{"formula": "Hf2Zr2SSe7", "sg": "P3m1", "case": "biaxially strained by +1.5% in the (0001) plane", "xc": "rev-vdW-DF2", "energy difference ΔE with respect to the unstrained lattice [meV atom⁻¹]": 4.487, "mean biaxial stress (tension positive) [GPa]": 1.956}
{"formula": "Hg2Mg4SeTe5", "sg": "P3m1", "xc": "BEEF-vdW", "atomic volume [Å^3/atom]": 35}
{"formula": "Sn4C2TeSe", "sg": "P-6m2", "xc": "SevenNet-l3i5 (machine-learned potential)", "remark": "doubtful: it relaxed to a cell whose proportions differ from the given one's by over 8%", "atomic volume [Å^3/atom]": 21}
{"formula": "In6TeSe2S3", "sg": "P3m1", "case": "-2% uniaxial strain along [11-20]", "xc": "HSE06+D3", "atomic volume [Å^3/atom]": 29}
{"formula": "Y2Cr2Si3", "sg": "C2/m", "xc": "DFT-LDA", "average DOS within approximately ±0.2 eV of the Fermi level [states/eV per atom]": 0.733}
{"formula": "Nb2CoAl4", "sg": "Cm", "xc": "PET-OMat-S (machine-learned potential)", "B0 [GPa]": 125}
{"formula": "KPbTa2O6", "sg": "Fm-3m", "case": "+2% strain applied along the [110] axis", "xc": "OFR2", "theoretical energy band gap [eV]": 0.0}
{"formula": "AsFCl2", "sg": "Cm", "case": "under 1 GPa", "xc": "r²SCAN+D3(BJ)", "remark": "doubtful: it relaxed to a cell whose proportions differ from the given one's by over 8%", "hole conductivity effective mass (directional harmonic mean) [m0]": 1.368}
{"formula": "SrBi2O4", "sg": "R-3m", "xc": "HSE06+D3", "atomic volume [Å^3/atom]": 20}
{"formula": "In4Ga2Se5S", "sg": "P3m1", "xc": "DFT-LDA", "electron effective mass [m0]": 0.09}
{"formula": "RuPt", "sg": "P4/mmm", "xc": "GW (G0W0 from PBEsol)", "theoretical energy band gap [eV]": 0.0}
{"formula": "2H-ZnSe", "case": "+3% uniaxial deformation along [11-20], cell otherwise fixed", "xc": "HSE06 hybrid DFT", "mean nearest-neighbour distance [Å]": 2.485, "minimum distance from Se to its nearest neighbors [Å]": 2.485, "longest Se–X distance (X = first-shell neighbor) [Å]": 2.502}